Task: estimate the DFT-LDA result for Pb2HfSnO6 (P4/m) (biaxially strained by -1.5% in the (001) plane).
Answer: calculated minimum vertical band gap 2.177 eV

Q: What does GGA-PBE give for ZrSiC2 (P6_3mc)?
A: The directional harmonic mean hole mass ⟨1/m_h*⟩⁻¹ is 0.755 mₑ.